{"compound": "ZrNb2MoS8", "space_group": "P3m1", "system": "Ta substituting for Nb (site 1 of 2), 1 in 6", "method": "HSEsol", "remark": "doubtful", "total spin magnetic moment of the cell [Bohr magnetons]": 5.038}
{"compound": "ScNiAlO4", "space_group": "Imma, No. 74", "system": "neutral missing Ni atom, 28 atoms per supercell", "method": "LDA", "remark": "not the ground state", "total spin magnetic moment of the cell [Bohr magnetons]": 4.001, "maximum local spin moment [Bohr magnetons]": 1.405}
{"compound": "Ga2Al5N7", "space_group": "Imm2, No. 44", "system": "O at the N position (site 2 of 4), with 7.14% oxygen", "method": "r2SCAN", "total spin magnetic moment of the cell [Bohr magnetons]": 0.974, "maximum local spin moment [Bohr magnetons]": 0.045}
{"compound": "LaMoO4F", "space_group": "C2/m, No. 12", "system": "N at the O position (site 1 of 3), 1 out of 16", "method": "SCAN+rVV10", "total spin magnetic moment of the cell [Bohr magnetons]": 1, "maximum local spin moment [Bohr magnetons]": 0.567}
{"compound": "Chevrel-phase Mo3S4", "system": "vanadium at the Mo position, 1 out of 12", "method": "r2SCAN+rVV10", "remark": "doubtful: the moment doesn't fit the electron count, so bands are partly filled on this k-mesh", "total spin magnetic moment of the cell [Bohr magnetons]": 1.286, "maximum local spin moment [Bohr magnetons]": 1.086}
{"compound": "CsK2Br3", "space_group": "P-3m1, No. 164", "system": "neutral missing Br atom (next to 3 Cs and 3 K), 24 atoms per supercell", "method": "PBEsol", "remark": "doubtful: the moment doesn't fit the electron count, so bands are partly filled on this k-mesh", "total spin magnetic moment of the cell [Bohr magnetons]": 0.889, "maximum local spin moment [Bohr magnetons]": 0.024}
{"compound": "V4O3F5", "space_group": "Imm2, No. 44", "system": "Zr at the vanadium position (next to 3 F and 3 O), 1 out of 12", "method": "PBEsol", "total spin magnetic moment of the cell [Bohr magnetons]": 26, "maximum local spin moment [Bohr magnetons]": 2.055}
{"compound": "CaCdC2O6", "space_group": "R-3, No. 148", "system": "Ag at the Ca position, 1 out of 4", "method": "SCAN+rVV10", "total spin magnetic moment of the cell [Bohr magnetons]": 0.999, "maximum local spin moment [Bohr magnetons]": 0.419}
{"compound": "Ga2Al3N5", "space_group": "I-4m2, No. 119", "system": "neutral missing N atom (next to 4 Ga), 50 atoms per supercell", "method": "TASK", "total spin magnetic moment of the cell [Bohr magnetons]": 0.995, "maximum local spin moment [Bohr magnetons]": 0.106}
{"compound": "Sc5AlN6", "space_group": "Pmmm, No. 47", "system": "neutral missing Al atom, 48 atoms per supercell", "method": "r2SCAN", "remark": "doubtful", "total spin magnetic moment of the cell [Bohr magnetons]": 0.359, "maximum local spin moment [Bohr magnetons]": 0.075}
{"compound": "L12 Fe3Ge", "system": "Co at the Ge position, 1 out of 8", "method": "r2SCAN", "remark": "doubtful", "total spin magnetic moment of the cell [Bohr magnetons]": 63.52}
{"compound": "BeZnS2", "space_group": "Pna21", "system": "Sb substituting for Zn, 1 in 8", "method": "r2SCAN", "total spin magnetic moment of the cell [Bohr magnetons]": 1, "maximum local spin moment [Bohr magnetons]": 0.332}
{"compound": "Ag4Br3I", "space_group": "I-42m, No. 121", "system": "neutral missing Br atom (site 2 of 2), 32 atoms per supercell", "method": "r2SCAN", "remark": "doubtful: the moment doesn't fit the electron count, so bands are partly filled on this k-mesh", "total spin magnetic moment of the cell [Bohr magnetons]": 0.751, "maximum local spin moment [Bohr magnetons]": 0.052}
{"compound": "ZrTiO4", "space_group": "I41md, No. 109", "system": "neutral missing Zr atom, 36 atoms per supercell", "method": "r2SCAN", "total spin magnetic moment of the cell [Bohr magnetons]": 3.96}
{"compound": "CaV2O5", "space_group": "P21/m, No. 11", "system": "Ag at the vanadium position, 1 out of 8", "method": "r2SCAN", "total spin magnetic moment of the cell [Bohr magnetons]": 2, "maximum local spin moment [Bohr magnetons]": 0.754}
{"compound": "NaLiY2F8", "space_group": "Cmcm, No. 63", "system": "neutral interstitial Li, 24 atoms per supercell", "method": "LDA", "total spin magnetic moment of the cell [Bohr magnetons]": 1, "maximum local spin moment [Bohr magnetons]": 0.304}
{"compound": "MgCdTe2", "space_group": "R3m, No. 160", "system": "Ag at the Mg position (site 1 of 2), 1 out of 8", "method": "PBEsol", "remark": "doubtful", "total spin magnetic moment of the cell [Bohr magnetons]": 0.455, "maximum local spin moment [Bohr magnetons]": 0.055}
{"compound": "RbScIn2Cl6", "space_group": "R3, No. 146", "system": "neutral missing In atom (site 1 of 2), 30 atoms per supercell", "method": "PBEsol", "remark": "doubtful", "total spin magnetic moment of the cell [Bohr magnetons]": 1, "maximum local spin moment [Bohr magnetons]": 0.341}
{"compound": "orthorhombic CaVO3", "system": "Cl at the O position (5-fold site), with 8.33% chlorine", "method": "HSE06", "total spin magnetic moment of the cell [Bohr magnetons]": 5, "maximum local spin moment [Bohr magnetons]": 1.413}
{"compound": "NaLiSeO4", "space_group": "I-4, No. 82", "system": "N at the O position, with 25% nitrogen", "method": "LDA", "total spin magnetic moment of the cell [Bohr magnetons]": 1, "maximum local spin moment [Bohr magnetons]": 0.292}
{"compound": "K2PbSeTe", "space_group": "P21/m", "system": "neutral Pb vacancy, 40-atom cell", "method": "optB86b-vdW", "remark": "doubtful: the moment doesn't fit the electron count, so bands are partly filled on this k-mesh", "total spin magnetic moment of the cell [Bohr magnetons]": 0.880, "maximum local spin moment [Bohr magnetons]": 0.302}
{"compound": "LaNiO6At", "space_group": "P312, No. 149", "system": "neutral F at an interstitial site, 27 atoms per supercell", "method": "PBEsol", "total spin magnetic moment of the cell [Bohr magnetons]": 0.929, "maximum local spin moment [Bohr magnetons]": 0.108}
{"compound": "antiperovskite Ba3SnO", "space_group": "Pm-3m, No. 221", "system": "H at the O position, 1 out of 8", "method": "r2SCAN+rVV10", "remark": "doubtful", "total spin magnetic moment of the cell [Bohr magnetons]": 0.000, "maximum local spin moment [Bohr magnetons]": 0.000}
{"compound": "Tl2MnSnCl6", "space_group": "R-3, No. 148", "system": "In at the Mn position, 1 out of 4", "method": "LDA", "remark": "not the ground state; doubtful: the moment doesn't fit the electron count, so bands are partly filled on this k-mesh", "total spin magnetic moment of the cell [Bohr magnetons]": 15, "maximum local spin moment [Bohr magnetons]": 4.402}
{"compound": "BaZrAs2O8", "space_group": "C2/m", "system": "Sn substituting for As, 1 in 8", "method": "r2SCAN", "total spin magnetic moment of the cell [Bohr magnetons]": 1, "maximum local spin moment [Bohr magnetons]": 0.770}
{"compound": "Ac2NOCl", "space_group": "P3m1, No. 156", "system": "neutral interstitial N, 30 atoms per supercell", "method": "GAM", "total spin magnetic moment of the cell [Bohr magnetons]": 1, "maximum local spin moment [Bohr magnetons]": 0.295}
{"compound": "Ge7Si", "space_group": "Pm, No. 6", "system": "neutral missing Si atom, 32 atoms per supercell", "method": "r2SCAN+rVV10", "remark": "doubtful: the moment doesn't fit the electron count, so bands are partly filled on this k-mesh", "total spin magnetic moment of the cell [Bohr magnetons]": 0.518, "maximum local spin moment [Bohr magnetons]": 0.122}
{"compound": "ZrSnPtS6", "space_group": "P3m1, No. 156", "system": "Sb at the S position (site 2 of 6), 1 out of 24", "method": "DD-RSH-CAM", "remark": "doubtful", "total spin magnetic moment of the cell [Bohr magnetons]": 1}
{"compound": "stannite-type Cu2CdSnSe4", "system": "Co at the Cu position, 1 out of 8", "method": "LDA", "total spin magnetic moment of the cell [Bohr magnetons]": 0.000, "maximum local spin moment [Bohr magnetons]": 0.000}
{"compound": "ilmenite ZnSnO3", "system": "Mo at the Zn position, 1 out of 8", "method": "r2SCAN", "remark": "doubtful: the moment doesn't fit the electron count, so bands are partly filled on this k-mesh", "total spin magnetic moment of the cell [Bohr magnetons]": 2.975, "maximum local spin moment [Bohr magnetons]": 1.955}
{"compound": "rutile SnO2", "space_group": "P42/mnm", "system": "Mg substituting for Sn, 1 in 8", "method": "r2SCAN", "total spin magnetic moment of the cell [Bohr magnetons]": 2, "maximum local spin moment [Bohr magnetons]": 0.245}
{"compound": "Fr2AsP2", "space_group": "Fmmm, No. 69", "system": "neutral missing P atom, 30 atoms per supercell", "method": "r2SCAN", "total spin magnetic moment of the cell [Bohr magnetons]": 1, "maximum local spin moment [Bohr magnetons]": 0.229}